Computed values

surface reaction cyclo[CH₂CH₂CH₂CHCH](ads) → cyclo[CH₂CH₂CHCHCH](ads) + H(ads) on Rh(111); harmonic transition-state theory on rev-vdW-DF2 (remark: this method missed its lab check on barriers); base-10 logarithm of the forward reaction rate constant in s⁻¹ at 200 °C 9.8; base-10 logarithm of the forward reaction rate constant in s⁻¹ at 300 °C 10.3; base-10 logarithm of the forward reaction rate constant in s⁻¹ at 400 °C 10.7; log10 kb (s⁻¹ per site, unit coverages) at 300 °C 6.8; reactive sticking coefficient at 300 °C (log10) 0.0
reaction Ni(acac)2* + H* → Ni(acac)* + Hacac* on Ni/Si-terminated NiSi(111) precovered with 2.6 H per nm², 1.54 nm² cell, Hacac: acetylacetone (enol), acac: acetylacetonate; harmonic transition-state theory on optB88-vdW//rev-vdW-DF2 (remark: the same calculation in rev-vdW-DF2 missed its lab check on clean surfaces' barriers; the layer rearranges into a higher form than its reference, and a lower one may exist; only an estimate, as no saddle converged; may be too fast, as any rise to the separated fragments isn't counted); log10 of the forward rate constant in s⁻¹ at 200 °C, per site at unit coverages -1.5; log10 of the forward rate constant in s⁻¹ at 300 °C, per site at unit coverages 0.8; log10 of the forward rate constant in s⁻¹ at 400 °C, per site at unit coverages 2.4
surface reaction cyclo[C(CHC)CHCHCHCHCH](ads) → cyclo[C(CC)CHCHCHCHCH](ads) + H(ads) on Mo(111); harmonic transition-state theory on rev-vdW-DF2 (remark: this method missed its lab check on barriers); base-10 logarithm of the forward reaction rate constant in s⁻¹ at 200 °C 5.4; base-10 logarithm of the forward reaction rate constant in s⁻¹ at 300 °C 6.9; base-10 logarithm of the forward reaction rate constant in s⁻¹ at 400 °C 7.9; log10 kb (s⁻¹ per site, unit coverages) at 300 °C 4.4
the reaction SiH2CH3* → CH3* + SiH2* on Cu(111); harmonic transition-state theory on RPBE//rev-vdW-DF2; base-10 logarithm of the forward reaction rate constant in s⁻¹ at 200 °C -3.8; base-10 logarithm of the forward reaction rate constant in s⁻¹ at 300 °C -1.0; base-10 logarithm of the forward reaction rate constant in s⁻¹ at 400 °C 1.0; log10 kb (s⁻¹ per site, unit coverages) at 300 °C 9.0
the reaction Al(CH3)ClI* → Al(CH3)Cl* + I* on Al-terminated γ-TiAl(110); harmonic transition-state theory on optB88-vdW//rev-vdW-DF2 (remark: the same calculation in rev-vdW-DF2 missed its lab check on barriers); base-10 logarithm of the forward reaction rate constant in s⁻¹ at 200 °C 12.0; base-10 logarithm of the forward reaction rate constant in s⁻¹ at 300 °C 12.1; base-10 logarithm of the forward reaction rate constant in s⁻¹ at 400 °C 12.1; log10 kb (s⁻¹ per site, unit coverages) at 300 °C 12.0; reactive sticking coefficient at 300 °C (log10) 0.0
the reaction Ir(EtCp)(cod)* → Ir(cyclo[CCH2CH2CHCHCH2CH2CH])(EtCp)* + H* on Ir(111) precovered with 1.2 (EtCp) per nm², 1.61 nm² cell, cod: 1,5-cyclooctadiene; harmonic transition-state theory on rev-vdW-DF2 (remark: this method missed its lab check on clean surfaces' barriers; may be too fast, as any rise to the separated fragments isn't counted); base-10 logarithm of the forward reaction rate constant in s⁻¹ at 200 °C 6.9; base-10 logarithm of the forward reaction rate constant in s⁻¹ at 300 °C 7.9; base-10 logarithm of the forward reaction rate constant in s⁻¹ at 400 °C 8.7
dissociation step RuH₂(PF₃)₂(a) → RuH₂(PF₃)(a) + PF₃(a) on the Al-terminated RuAl(100) slab with extra Al preadsorbed at an areal density of 7.4 nm⁻², surface cell area 1.07 nm²; harmonic transition-state theory on rev-vdW-DF2 (remark: this method missed its lab check on clean surfaces' barriers); base-10 logarithm of the forward reaction rate constant in s⁻¹ at 200 °C 2.0; base-10 logarithm of the forward reaction rate constant in s⁻¹ at 300 °C 4.0; base-10 logarithm of the forward reaction rate constant in s⁻¹ at 400 °C 5.4; log10 kb (s⁻¹ per site, unit coverages) at 300 °C 4.6
C₂H₂(a) → 2 CH(a) over the Al/Rh-terminated RhAl(110) facet; harmonic transition-state theory on RPBE//rev-vdW-DF2; base-10 logarithm of the forward reaction rate constant in s⁻¹ at 200 °C -8.5; base-10 logarithm of the forward reaction rate constant in s⁻¹ at 300 °C -4.7; base-10 logarithm of the forward reaction rate constant in s⁻¹ at 400 °C -2.0; log10 kb (s⁻¹ per site, unit coverages) at 300 °C 7.9; reactive sticking coefficient at 300 °C (log10) -7.2
H scission step SiH₃OC(CH₃)(CHC(CH₃)(O))* → SiH₂OC(CH₃)(CHC(CH₃)(O))* + H* on the Co/Si termination of CoSi₂(110); harmonic transition-state theory on r²SCAN+rVV10//rev-vdW-DF2 (remark: the same calculation in rev-vdW-DF2 missed its lab check on barriers; a lower, chelated state may have been missed; it probably has a faster way to split); base-10 logarithm of the forward reaction rate constant in s⁻¹ at 200 °C 10.9; base-10 logarithm of the forward reaction rate constant in s⁻¹ at 300 °C 11.2; base-10 logarithm of the forward reaction rate constant in s⁻¹ at 400 °C 11.3
surface reaction Si₂H₆(ads) + Cl(ads) → SiH₃SiH₂(ads) + HCl(ads) on Ni-terminated δ-Ni₂Si(100) in the b < a < c setting; harmonic transition-state theory on optB88-vdW//rev-vdW-DF2 (remark: the same calculation in rev-vdW-DF2 missed its lab check on barriers); log10 of the forward rate constant in s⁻¹ at 200 °C, per site at unit coverages 0.2; log10 of the forward rate constant in s⁻¹ at 300 °C, per site at unit coverages 2.5; log10 of the forward rate constant in s⁻¹ at 400 °C, per site at unit coverages 4.1
I atom transfer from adsorbed SiCl₂I to the Si-terminated (112) surface of tetragonal MoSi₂, leaving SiCl₂*; harmonic transition-state theory on optB88-vdW//rev-vdW-DF2 (remark: the same calculation in rev-vdW-DF2 missed its lab check on barriers); base-10 logarithm of the forward reaction rate constant in s⁻¹ at 200 °C 9.8; base-10 logarithm of the forward reaction rate constant in s⁻¹ at 300 °C 10.3; base-10 logarithm of the forward reaction rate constant in s⁻¹ at 400 °C 10.6; log10 kb (s⁻¹ per site, unit coverages) at 300 °C 7.3
dissociation of adsorbed NH into H and N adatoms on Si-terminated IrSi(011) (lattice constants b < a < c); harmonic transition-state theory on RPBE//rev-vdW-DF2; base-10 logarithm of the forward reaction rate constant in s⁻¹ at 200 °C -2.3; base-10 logarithm of the forward reaction rate constant in s⁻¹ at 300 °C 0.4; base-10 logarithm of the forward reaction rate constant in s⁻¹ at 400 °C 2.3; log10 kb (s⁻¹ per site, unit coverages) at 300 °C 6.3
the reaction Hacac* → acac* + H* on Co(0001), Hacac: acetylacetone (enol), acac: acetylacetonate; harmonic transition-state theory on optB88-vdW//rev-vdW-DF2 (remark: the same calculation in rev-vdW-DF2 missed its lab check on barriers); base-10 logarithm of the forward reaction rate constant in s⁻¹ at 200 °C 7.5; base-10 logarithm of the forward reaction rate constant in s⁻¹ at 300 °C 8.6; base-10 logarithm of the forward reaction rate constant in s⁻¹ at 400 °C 9.3; log10 kb (s⁻¹ per site, unit coverages) at 300 °C 2.0; reactive sticking coefficient at 300 °C (log10) -0.9
the reaction CH3CHC* → CH2CHC* + H* on Al/Sc-terminated Al3Sc(111); harmonic transition-state theory on rev-vdW-DF2 (remark: this method missed its lab check on barriers); base-10 logarithm of the forward reaction rate constant in s⁻¹ at 200 °C 5.9; base-10 logarithm of the forward reaction rate constant in s⁻¹ at 300 °C 6.9; base-10 logarithm of the forward reaction rate constant in s⁻¹ at 400 °C 7.7; log10 kb (s⁻¹ per site, unit coverages) at 300 °C 8.8
SiHF* → SiF* + H* on the Si-terminated NbSi₂(10-12) surface; harmonic transition-state theory on optB88-vdW//rev-vdW-DF2 (remark: the same calculation in rev-vdW-DF2 missed its lab check on barriers; the surface itself rearranges); base-10 logarithm of the forward reaction rate constant in s⁻¹ at 200 °C 11.3; base-10 logarithm of the forward reaction rate constant in s⁻¹ at 300 °C 11.6; base-10 logarithm of the forward reaction rate constant in s⁻¹ at 400 °C 11.9
I atom transfer from adsorbed SiClI₂ to the Si-terminated (112) surface of tetragonal WSi₂, leaving SiClI*; harmonic transition-state theory on r²SCAN+rVV10//rev-vdW-DF2 (remark: the same calculation in rev-vdW-DF2 missed its lab check on barriers); base-10 logarithm of the forward reaction rate constant in s⁻¹ at 200 °C 12.2; base-10 logarithm of the forward reaction rate constant in s⁻¹ at 300 °C 12.3; base-10 logarithm of the forward reaction rate constant in s⁻¹ at 400 °C 12.3; log10 kb (s⁻¹ per site, unit coverages) at 300 °C 7.0
elementary step CCCCC* → CCC* + C2* on Si-terminated RhSi(011) in the MnP structure (b < a < c setting); harmonic transition-state theory on r²SCAN+rVV10//rev-vdW-DF2 (remark: the same calculation in rev-vdW-DF2 missed its lab check on barriers; a much lower path may exist); base-10 logarithm of the forward reaction rate constant in s⁻¹ at 200 °C -8.7; base-10 logarithm of the forward reaction rate constant in s⁻¹ at 300 °C -4.9; base-10 logarithm of the forward reaction rate constant in s⁻¹ at 400 °C -2.3; log10 kb (s⁻¹ per site, unit coverages) at 300 °C 1.6
the reaction cyclo[C(CH2CH3)CH2CHCHCHCH]* → PhEt* + H* on Ru(10-11), PhEt: ethylbenzene; harmonic transition-state theory on rev-vdW-DF2 (remark: this method missed its lab check on barriers); base-10 logarithm of the forward reaction rate constant in s⁻¹ at 200 °C 11.2; base-10 logarithm of the forward reaction rate constant in s⁻¹ at 300 °C 11.6; base-10 logarithm of the forward reaction rate constant in s⁻¹ at 400 °C 11.9; log10 kb (s⁻¹ per site, unit coverages) at 300 °C 3.5
CCHCHCCHC* → CCHCHC* + CHC* on Si-terminated C54-TiSi₂(111); harmonic transition-state theory on optB88-vdW//rev-vdW-DF2 (remark: the same calculation in rev-vdW-DF2 missed its lab check on barriers; the surface itself rearranges); base-10 logarithm of the forward reaction rate constant in s⁻¹ at 200 °C -4.7; base-10 logarithm of the forward reaction rate constant in s⁻¹ at 300 °C -1.4; base-10 logarithm of the forward reaction rate constant in s⁻¹ at 400 °C 0.8; log10 kb (s⁻¹ per site, unit coverages) at 300 °C 3.9
dissociation of adsorbed CH₃CH into adsorbed CH₃C and H on Mo/N-terminated β-Mo₂N(001); harmonic transition-state theory on r²SCAN+rVV10//rev-vdW-DF2 (remark: the same calculation in rev-vdW-DF2 missed its lab check on barriers); base-10 logarithm of the forward reaction rate constant in s⁻¹ at 200 °C 13.0; base-10 logarithm of the forward reaction rate constant in s⁻¹ at 300 °C 13.1; base-10 logarithm of the forward reaction rate constant in s⁻¹ at 400 °C 13.1; log10 kb (s⁻¹ per site, unit coverages) at 300 °C 6.9
surface reaction chain-C6(ads) → CCCC(ads) + C2(ads) on the (110) surface of IrAl terminated by Al and Ir, chain-C6: a chain of bare carbon atoms; harmonic transition-state theory on optB88-vdW//rev-vdW-DF2 (remark: the same calculation in rev-vdW-DF2 missed its lab check on barriers); base-10 logarithm of the forward reaction rate constant in s⁻¹ at 200 °C -1.5; base-10 logarithm of the forward reaction rate constant in s⁻¹ at 300 °C 0.9; base-10 logarithm of the forward reaction rate constant in s⁻¹ at 400 °C 2.6; log10 kb (s⁻¹ per site, unit coverages) at 300 °C 0.3
CH₃CCHCCH₂(a) → CH₂CCHCCH₂(a) + H(a) on NiAl(110)-Al/Ni; harmonic transition-state theory on r²SCAN+rVV10//rev-vdW-DF2 (remark: the same calculation in rev-vdW-DF2 missed its lab check on barriers); base-10 logarithm of the forward reaction rate constant in s⁻¹ at 200 °C 7.2; base-10 logarithm of the forward reaction rate constant in s⁻¹ at 300 °C 8.2; base-10 logarithm of the forward reaction rate constant in s⁻¹ at 400 °C 8.9; log10 kb (s⁻¹ per site, unit coverages) at 300 °C 7.7
reaction N2* → 2 N* on Si-terminated ZrSi2(021) (axes c < a < b); harmonic transition-state theory on RPBE//rev-vdW-DF2; base-10 logarithm of the forward reaction rate constant in s⁻¹ at 200 °C -2.9; base-10 logarithm of the forward reaction rate constant in s⁻¹ at 300 °C -0.4; base-10 logarithm of the forward reaction rate constant in s⁻¹ at 400 °C 1.4; log10 kb (s⁻¹ per site, unit coverages) at 300 °C -12.4; reactive sticking coefficient at 300 °C (log10) -16.3
the reaction SiClCH3* → CH3* + SiCl* on Si-terminated NiSi2(111); harmonic transition-state theory on RPBE//rev-vdW-DF2; base-10 logarithm of the forward reaction rate constant in s⁻¹ at 200 °C -1.6; base-10 logarithm of the forward reaction rate constant in s⁻¹ at 300 °C 0.9; base-10 logarithm of the forward reaction rate constant in s⁻¹ at 400 °C 2.6; log10 kb (s⁻¹ per site, unit coverages) at 300 °C -0.5